Simulation summary

- anatase TiO2 (I4_1/amd), fluorine-for-oxygen substitution complexed with an oxygen vacancy: HSE (remark: shallow levels aren't counted) only stable charge 3 e
- (0001)-oriented Ba2ZnTeO6 surface (R-3m), terminated by half a layer of Zn over Ba, from the bulk band edges: HSE electron affinity 1.82 eV
- AlAs, migration of the oxygen interstitial, q = -2: CCSD(T) embedded in RPA+ migration barrier (in all three dimensions) 2.43 eV
- Mg0.357Zn0.643V2O6 (C2/m), substitutionally disordered alloy: r²SCAN mean nearest neighbour distances (Mg–O) 2.13 Å, mean nearest neighbour distances (Zn–O) 2.13 Å